Co3Ga2Mn(010) surface (Cmmm), 11.9 Å thick film by DFT-PBEsol -> γ_surf 1.69 J m⁻²